At the DFT-PBE level, Ag3CuNi2Sn2 (space group P-4m2, No. 115) shows an electronic DOS in a window of about ±0.2 eV centered on the Fermi energy of 0.449 states/eV per atom.